With TPSS, we obtain for TaNbFe4In2 (R-3m) (+1.2% biaxial strain in the (0001) plane) (remark: doubtful) an average DOS within approximately ±0.2 eV of the Fermi level of 0.127 states/eV per atom.
With DFT-PBEsol, we obtain for PtNi3Si4 (Pm) (at 7.5 GPa) an average DOS within approximately ±0.2 eV of the Fermi level of 0.278 states/eV per atom.